{"compound": "AuNiSn", "space_group": "P-62m", "system": "+1.6% biaxial strain in the (11-20) plane", "method": "r²SCAN", "cell length a [Å]": 7.440, "c-axis lattice parameter [Å]": 3.254, "mass per unit volume [g/cm^3]": 12.21, "avg. NN distance rNN [Å]": 2.648, "minimum first-shell distance around Sn [Å]": 2.590, "maximum distance from Sn to its first-shell neighbors [Å]": 3.254}
{"compound": "Ca2Cd3Cu2", "space_group": "C2/m, #12", "system": "(001) in-plane biaxial strain of +1.6%", "method": "r²SCAN", "maximum distance from Cd to its first-shell neighbors [Å]": 3.452, "εzz (z normal to the (001) plane) [%]": -1.527}
{"compound": "HfRhIn5", "space_group": "P4/mmm", "method": "r2SCAN-L", "mean atomic volume [Å³ per atom]": 22}
{"compound": "Al2Ti2O7", "space_group": "C2/c, #15", "system": "uniaxially strained by +0.75% along [001]", "method": "rigid-ion Morse (force field)", "mean atomic volume [Å³ per atom]": 12}
{"compound": "Cu2Te", "space_group": "Cmcm, #63", "system": "(010) in-plane biaxial strain of -2%", "method": "r2SCAN+D3(BJ)", "DOS within ~0.2 eV of EF [states/eV per atom]": 0.428, "energy difference ΔE with respect to the unstrained lattice [meV/atom]": 1.579, "average of the two in-plane principal stresses (tension taken as positive) [GPa]": -0.501}
{"compound": "Ti2NbAl", "space_group": "P4/mmm, #123", "system": "at the lattice parameters of Ti2MoAl", "method": "r²SCAN", "DOS within ~0.2 eV of EF [states/eV per atom]": 0.954, "average band velocity magnitude at EF [10⁵ m/s]": 3.689, "Hill shear modulus [GPa]": 60.18, "Hill Young's modulus EH [GPa]": 159.6, "elastic constant C11 [GPa]": 200.0, "elastic constant C12 [GPa]": 150.5}
{"compound": "Cr6SnP", "space_group": "Pm-3, #200", "method": "r2SCAN+rVV10", "enthalpy of formation [eV atom⁻¹]": 0.2}
{"compound": "Cs2SiH6", "space_group": "Fm-3m, #225", "method": "PET-MAD-S 1.6 (machine-learned potential)", "elastic constant C11 [GPa]": 16.77, "elastic constant C12 [GPa]": 15.04, "elastic constant C44 [GPa]": -5.91}